Calculated properties

compound	space group	system	theory	remark	result
KCoPO4·H2O	No. 7	-	r2SCAN+U	-	shortest H–O distance 0.98 Å; shortest P–O distance 1.52 Å; shortest Co–O distance 2.04 Å; shortest K–O distance 2.68 Å
Na3OsH7	No. 136	-	DFT-r2SCAN	-	shortest Os–H distance 1.65 Å; shortest Na–H distance 2.18 Å
ordered Hf0.875Ti0.125O2	No. 1	-	DFT-r2SCAN	-	fixed-lattice el-ph contribution to dE_g/dT at 300 K -0.61 meV/K; band gap ZPR at fixed lattice parameters -846 meV; phonon-induced band gap shift at 300 K (fixed lattice, including zero-point motion) -965 meV
1:2 ordered perovskite barium zinc tantalum oxide	-	600 K	DFT-r2SCAN	-	Λ_median of heat-carrying phonons 4.1 nm; median heat-carrier speed 2.5 km s⁻¹; median lifetime of heat-carrying phonons 2.3 ps
BaAlSi5O2N7	No. 1	300 K	DFT-r2SCAN	-	Λ_median of heat-carrying phonons 9.2 nm; median heat-carrier speed 3.0 km s⁻¹; median lifetime of heat-carrying phonons 3.2 ps
PdAuF6	No. 14	-	r2SCAN+rVV10	without LO-TO splitting	highest phonon wavenumber at q = 0 (without LO–TO splitting) 608 1/cm
Ba3CuTa2O9	No. 12	-	DFT-r2SCAN	has imaginary modes	most negative phonon frequency -26 1/cm; largest phonon frequency in the Brillouin zone 823 1/cm; highest zone-center longitudinal optical phonon frequency 816 1/cm
B19 MoIr	No. 51	-	DFT-r2SCAN	-	TCR at 300 K 0.37 % per K; 77 K resistivity 1.5 micro-ohm cm; ρ_wire (8 nm, 300 K, best of three axes) 18 micro-ohm cm; electronic mean free path λ at T = 300 K weighted by contribution to the current 7.2 nm; τ_Drude (300 K) 8.7 fs; κe (Wiedemann–Franz, 300 K) 64 W/(m·K)